DFT results

Compound, Symmetry, System, Functional, Remark, Result
titanium, P63/mmc, "randomly distributed Si_Ti substitutional defects, 12.0 for every 100 atomic sites of the perfect crystal", DFT (PBEsol), -, DOS at EF 1.0 states/(eV atom)
amorphous Al2O3 capacitor with TaN(001) electrodes and 4.8 excess O atoms per nm², -, Ta atom (bonded to 1 O at 2.02 Å and 5 N at 2.14 to 2.34 Å; bonded to the added O; 4.3 Å into the electrode from the electrode's outer plane) at interstitial O (3.3 Å into the electrode from the electrode's outer plane) in a stack, PBEsol ΔSCF on r2SCAN geometries, "atoms' shifts narrowly missed their lab check; one small model of the interface; the stack has a lower, rebuilt form; includes a wider rearrangement of the stack", "ΔBE (Ta 4f, same atom, with defect minus without) 0.06 eV; initial-state term of ΔEB(Ta 4f) relative to the same atom in the defect-free model 0.07 eV; core-hole screening contribution to the Ta 4f shift with respect to the same atom in the absence of the defect -0.01 eV"